| Compound | Functional | Permanent dipole moment [D] | Energy of the highest occupied molecular orbital [eV] | Calculated H-L gap [eV] | E_ZPVE [kJ mol⁻¹] | Standard absolute molar entropy, 298 K [J/(mol K)] | Calculated harmonic wavenumber of the strongest IR absorption band [cm^-1] |
|---|---|---|---|---|---|---|---|
| gaseous TeEtCl | PBE0-D3(BJ) | 2.55 | -6.16 | 3.99 | 174.4 | 346 | 1228 |